Simulation summary

Task: estimate the DFT (r2SCAN) result for a nitrogen atom occupying a carbon lattice site (next to 4 Sn) in SnSi₃C (Imm2) (1/10 substitution).
Answer: average DOS within approximately ±0.4 eV of the Fermi level 0.138 states/eV per atom

Task: estimate the mBEEF result for neutral antisite rhodium on the phosphorus sublattice (next to 3 Rh) in La₂RhPtP₂ (P3m1) (simulation box of 54 atoms).
Answer: average DOS within approximately ±0.4 eV of the Fermi level 0.446 states/eV per atom

Q: What does r2SCAN+D3(BJ)-ATM give for Sr3PtSn3 (P-1)?
A: The average DOS within approximately ±0.4 eV of the Fermi level is 0.401 states/eV per atom.

Q: What does DFT (PBEsol) give for a chlorine atom occupying a tellurium lattice site in Sc₇Te (Cmcm) (1/4 substitution) (remark: doubtful: it relaxed to a cell whose proportions differ from the given one's by over 8%)?
A: The average DOS within approximately ±0.4 eV of the Fermi level is 1.305 states/eV per atom.

Task: estimate the optB88-vdW result for Si substituting for In (4-fold site) in Ba2AuIn3Al4 (P-4m2) (16.7% Si) (remark: doubtful).
Answer: average DOS within approximately ±0.4 eV of the Fermi level 0.337 states/eV per atom

Task: estimate the hybrid DFT (HSE06) result for a neutral C interstitial in Sc4Ni5Zn (P4/mmm) (40-atom cell) (remark: doubtful: the cells may differ in a second way, such as a distortion that only some of them made, so their differences needn't come from the stated change).
Answer: average DOS within approximately ±0.4 eV of the Fermi level 0.395 states/eV per atom

Q: What does DFT (PBEsol) give for a neutral missing silicon atom in CeMo₂CSi₂ (P4/mmm) (simulation box of 24 atoms)?
A: The average DOS within approximately ±0.4 eV of the Fermi level is 1.164 states/eV per atom.

Task: estimate the r2SCAN+rVV10 result for a hafnium atom occupying a titanium lattice site (next to 7 Al and 7 Ti) in Ti₃Al₂ (R3̄m) (1/21 substitution).
Answer: average DOS within approximately ±0.4 eV of the Fermi level 0.631 states/eV per atom, spin polarization near EF -9.55 %, total spin magnetic moment of the cell 10.1 μB and maximum local spin moment 0.870 μB

Task: estimate the hybrid DFT (HSE06) result for a gallium atom occupying an aluminum lattice site in Hf₂Ta₂AlC₃ (P6₃/mmc) (12.5% Ga substitution).
Answer: average DOS within approximately ±0.4 eV of the Fermi level 0.210 states/eV per atom

Task: estimate the hybrid DFT (HSE06) result for a bismuth atom occupying a hafnium lattice site in Hf₂Zr₅NbN₈ (P2/m) (1/4 substitution).
Answer: average DOS within approximately ±0.4 eV of the Fermi level 0.244 states/eV per atom

Q: What does DFT (r2SCAN) give for a palladium atom occupying a silver lattice site in Au₂AgSn (P4/mmm) (1/8 substitution)?
A: The average DOS within approximately ±0.4 eV of the Fermi level is 0.292 states/eV per atom.

Task: estimate the DFT (r2SCAN) result for a neutral missing yttrium atom in LaYSbTe (R3m) (simulation box of 28 atoms).
Answer: average DOS within approximately ±0.4 eV of the Fermi level 0.347 states/eV per atom

Q: What does DFT (r2SCAN) give for PtCu₂ (I4₁/amd)?
A: The average DOS within approximately ±0.4 eV of the Fermi level is 0.492 states/eV per atom.

Task: estimate the SOGGA result for a gallium atom occupying a silicon lattice site in La₅Si₂Sb (Fmmm) (1/8 substitution).
Answer: average DOS within approximately ±0.4 eV of the Fermi level 1.171 states/eV per atom

Task: estimate the DFT (PBEsol) result for neutral boron at an interstitial site in Cu₁₄AlSn (Amm2) (simulation box of 48 atoms).
Answer: average DOS within approximately ±0.4 eV of the Fermi level 0.296 states/eV per atom

Q: What does hybrid DFT (HSE06) give for an oxygen atom occupying a phosphorus lattice site (next to 3 Hf and 3 Ti) in Hf₃TiBi₂P₂ (P3m1) (25% O substitution)?
A: The average DOS within approximately ±0.4 eV of the Fermi level is 0.365 states/eV per atom.

Q: What does DFT (PBEsol) give for HfZrAuAg (P4mm)?
A: The average DOS within approximately ±0.4 eV of the Fermi level is 0.516 states/eV per atom.

Q: What does DFT (LDA) give for a nickel atom occupying a cobalt lattice site in cobalt distannide (CoSn₂) (I4/mcm) (1/8 substitution)?
A: The average DOS within approximately ±0.4 eV of the Fermi level is 0.559 states/eV per atom.

Q: What does PBEsol+SOC give for Mn2Fe2PdNi5 (Pmmm)?
A: The average DOS within approximately ±0.4 eV of the Fermi level is 1.157 states/eV per atom, the maximum local spin moment is 3.027 μB and the largest magnitude of the atomic orbital moment μL is 0.053 μB.

Q: What does v2-sregTM give for a hafnium atom occupying a tantalum lattice site (next to 2 Nb, 2 Ta and 4 W) in Ta₂NbW₅ (P2/m) (25% Hf substitution)?
A: The average DOS within approximately ±0.4 eV of the Fermi level is 0.671 states/eV per atom.

Q: What does DFT (r2SCAN) give for ScNb2Rh9 (P4/mmm)?
A: The average DOS within approximately ±0.4 eV of the Fermi level is 0.756 states/eV per atom.

Q: What does hybrid DFT (HSE06) give for a silicon atom occupying a carbon lattice site (next to 3 Hf and 3 Ta) in V₂HfTa₂C₅ (R3m) (1/20 substitution)?
A: The average DOS within approximately ±0.4 eV of the Fermi level is 0.224 states/eV per atom.

Task: estimate the mBEEF result for Ti₂WCu (P4/mmm).
Answer: average DOS within approximately ±0.4 eV of the Fermi level 0.964 states/eV per atom

Q: What does hybrid DFT (HSE06) give for neutral oxygen at an interstitial site in HfCo₆As₄ (P6̄m2) (simulation box of 33 atoms)?
A: The average DOS within approximately ±0.4 eV of the Fermi level is 0.443 states/eV per atom.

Q: What does DFT (PBEsol) give for CaMg₆La (P6̄m2)?
A: The average DOS within approximately ±0.4 eV of the Fermi level is 0.761 states/eV per atom.

Task: estimate the DFT (LDA) result for CuAl₂Se₄ (I4̄2m).
Answer: average DOS within approximately ±0.4 eV of the Fermi level 0.450 states/eV per atom

Q: What does DFT (LDA) give for a neutral missing magnesium atom (11-fold site) in CaMg₆In₄ (P6̄m2) (simulation box of 33 atoms)?
A: The average DOS within approximately ±0.4 eV of the Fermi level is 0.375 states/eV per atom.

Task: estimate the DFT (PBEsol) result for a neutral missing indium atom in Ca₃InO (Pm3̄m) (simulation box of 35 atoms).
Answer: average DOS within approximately ±0.4 eV of the Fermi level 0.467 states/eV per atom

Q: What does DFT (PBEsol) give for a scandium atom occupying an ytterbium lattice site in inverse perovskite Yb₃PbO (4.17% Sc substitution) (remark: doubtful: the average over energy may be far from the value at the Fermi level itself, and can even change the other way)?
A: The average DOS within approximately ±0.4 eV of the Fermi level is 5.684 states/eV per atom.

Q: What does DFT (r2SCAN) give for neutral antisite tantalum on the tungsten sublattice in Ta₂NbWC₃ (R3m) (simulation box of 28 atoms)?
A: The average DOS within approximately ±0.4 eV of the Fermi level is 0.341 states/eV per atom.

Q: What does DFT (r2SCAN) give for Pb substituting for In in Ti6In2N (P4/mmm) (1 in 8)?
A: The average DOS within approximately ±0.4 eV of the Fermi level is 1.098 states/eV per atom.

Q: What does DFT (r2SCAN) give for a gallium atom occupying a hafnium lattice site (4-fold site) in Hf₃Si₂ (P4/mbm) (1/18 substitution)?
A: The average DOS within approximately ±0.4 eV of the Fermi level is 0.517 states/eV per atom.